Within DFT-r2SCAN, Mg2Pt2Ga (C2/c) is found to have an imaginary dielectric function ε_2 (interband only) at 3 eV of 9.8 and an imaginary dielectric function ε_2 (interband only) at 5 eV of 5.9.
Within r2SCAN+rVV10, rhombohedral S3 Sb4 (No. 166) is found to have an imaginary dielectric function ε_2 (interband only) at 3 eV of 25 and an imaginary dielectric function ε_2 (interband only) at 5 eV of 6.9.
Within DFT-r2SCAN, Ba4CaNb3O12 (Im-3m) is found to have an imaginary dielectric function ε_2 (interband only) at 3 eV of 0.03 and an imaginary dielectric function ε_2 (interband only) at 5 eV of 4.1.
Ca3Pt2Ag (Cmmm) was studied in DFT-r2SCAN, where its imaginary dielectric function ε_2 (interband only) at 3 eV equals 5.9 and its imaginary dielectric function ε_2 (interband only) at 5 eV equals 4.1.
tetragonal Ge2 Ta1 V2 Zr1 (No. 99) was studied in DFT-r2SCAN, where its imaginary dielectric function ε_2 (interband only) at 0.5 eV equals 56, its imaginary dielectric function ε_2 (interband only) at 0.75 eV equals 54, its imaginary dielectric function ε_2 (interband only) at 1 eV equals 34, its imaginary dielectric function ε_2 (interband only) at 1.25 eV equals 31, its imaginary dielectric function ε_2 (interband only) at 1.5 eV equals 27 and its imaginary dielectric function ε_2 (interband only) at 2 eV equals 24.
Sr2Zn3SnGe4 (P-4m2) was studied in DFT-r2SCAN, where its imaginary dielectric function ε_2 (interband only) at 3 eV equals 19 and its imaginary dielectric function ε_2 (interband only) at 5 eV equals 6.4.
La2PdGa7 (P4mm) was studied in DFT-r2SCAN, where its imaginary dielectric function ε_2 (interband only) at 0.5 eV equals 131, its imaginary dielectric function ε_2 (interband only) at 0.75 eV equals 67, its imaginary dielectric function ε_2 (interband only) at 1 eV equals 42, its imaginary dielectric function ε_2 (interband only) at 1.25 eV equals 34, its imaginary dielectric function ε_2 (interband only) at 1.5 eV equals 32 and its imaginary dielectric function ε_2 (interband only) at 2 eV equals 27.
tetragonal Bi1 La2 Pd9 (No. 123) was studied in DFT-r2SCAN, where its imaginary dielectric function ε_2 (interband only) at 0.5 eV equals 49, its imaginary dielectric function ε_2 (interband only) at 0.75 eV equals 31, its imaginary dielectric function ε_2 (interband only) at 1 eV equals 31, its imaginary dielectric function ε_2 (interband only) at 1.25 eV equals 23, its imaginary dielectric function ε_2 (interband only) at 1.5 eV equals 17 and its imaginary dielectric function ε_2 (interband only) at 2 eV equals 22.